First-principles data

- w-GaN(0001) capacitor with SrO-terminated SrNbO₃(001) electrodes under short-circuit boundary conditions, 8 cation planes thick, cubic perovskite SrNbO3 strained to fit the film, abrupt single-domain model, planes counted from the interface that the polarization points away from: r²SCAN+rVV10 (remark: not checked against measurements; an electrode reconstructed) out-of-plane polar cation–anion displacement in cation layer 7 0.60 angstrom, out-of-plane polar cation–anion displacement in cation layer 8 0.58 angstrom